DFT results

Calculations on monoclinic Si4GeC2Sn (Pm, no. 6) with GFN1-xTB (tight binding) (remark: doubtful: it relaxed to a cell whose proportions differ from the given one's by over 8%) yield a computed energy band gap of 0.00 eV.

Calculations on a sheet of Sb8Te7S5 with DFT-PBE yield an E_mix (reference: Sb2Te3 and Sb2S3 sheets of the same type) of 28.51 meV atom⁻¹.